{"compound": "HfO₂", "space_group": "Pca2₁, No. 29", "system": "lutetium substituting for hafnium, charge +1, spin 1, about C1 symmetry, nucleus: Hf with 7 O at 2.02 to 2.18 Å, 3.13 Å from the atom with the most spin", "method": "DD-PBE0 on HSE06 geometries", "remark": "a lower, rearranged state exists; the electron may be partly the host's own; the isotropic part lacks core polarization", "isotropic ¹⁷⁷Hf hyperfine coupling a [MHz]": -13.7, "axial ¹⁷⁷Hf hyperfine coupling b (A∥ = a + 2b) [MHz]": 0.38}
{"compound": "ordered Hf₀.₅Zr₀.₅O₂", "space_group": "Pc, No. 7", "system": "manganese substituting for hafnium, polar orthorhombic phase, Hf and Zr in alternate (001) planes, charge +1, spin 2, about C1 symmetry, nucleus: Hf with 7 O at 2.02 to 2.35 Å, 3.32 Å from the atom with the most spin", "method": "r2SCAN on HSE06 geometries", "remark": "hardly checked against measurements for such a metal; a state with opposed spins is lower; the ground state is unsure; the isotropic part lacks core polarization", "isotropic ¹⁷⁷Hf hyperfine coupling a [MHz]": 2.71, "axial ¹⁷⁷Hf hyperfine coupling b (A∥ = a + 2b) [MHz]": 0.26}